Calculated properties

tetragonal ZrNb2Ge2 [No. 127]; r2SCAN; reflectivity (450 nm) 49 %; reflectivity (550 nm) 51 %; reflectivity (633 nm) 53 %; reflectivity (650 nm) 53 %
tetragonal Hf2Ta2Ru [No. 139]; r2SCAN; reflectivity (450 nm) 52 %; reflectivity (550 nm) 54 %; reflectivity (633 nm) 52 %; reflectivity (650 nm) 52 %
monoclinic Pd8SbAs2 [No. 12]; r2SCAN; reflectivity (450 nm) 44 %; reflectivity (550 nm) 53 %; reflectivity (633 nm) 54 %; reflectivity (650 nm) 54 %
monoclinic Nb2PtSe4S2 [No. 12]; r2SCAN+rVV10; reflectivity (450 nm) 37 %; reflectivity (550 nm) 35 %; reflectivity (633 nm) 35 %; reflectivity (650 nm) 34 %
cubic Gd2TcGa6 [No. 225]; r2SCAN; reflectivity (450 nm) 43 %; reflectivity (550 nm) 51 %; reflectivity (633 nm) 46 %; reflectivity (650 nm) 46 %
hexagonal Hf4AlGeC2 [No. 187]; r2SCAN; reflectivity (450 nm) 42 %; reflectivity (550 nm) 45 %; reflectivity (633 nm) 54 %; reflectivity (650 nm) 56 %
trigonal RhPtSn2 [No. 164]; r2SCAN; reflectivity (450 nm) 50 %; reflectivity (550 nm) 55 %; reflectivity (633 nm) 62 %; reflectivity (650 nm) 62 %
orthorhombic Y2Ag5Al5 [No. 47]; r2SCAN; reflectivity (450 nm) 55 %; reflectivity (550 nm) 54 %; reflectivity (633 nm) 52 %; reflectivity (650 nm) 52 %
rhombohedral BaRh [No. 166]; r2SCAN+rVV10; reflectivity (450 nm) 47 %; reflectivity (550 nm) 42 %; reflectivity (633 nm) 41 %; reflectivity (650 nm) 42 %
tetragonal MnNi5Te [No. 123]; r2SCAN; reflectivity (450 nm) 56 %; reflectivity (550 nm) 65 %; reflectivity (633 nm) 66 %; reflectivity (650 nm) 66 %
orthorhombic LuTaB4 [No. 71]; r2SCAN; reflectivity (450 nm) 48 %; reflectivity (550 nm) 52 %; reflectivity (633 nm) 55 %; reflectivity (650 nm) 56 %
monoclinic Ni3P2 [No. 12]; r2SCAN; reflectivity (450 nm) 43 %; reflectivity (550 nm) 47 %; reflectivity (633 nm) 51 %; reflectivity (650 nm) 52 %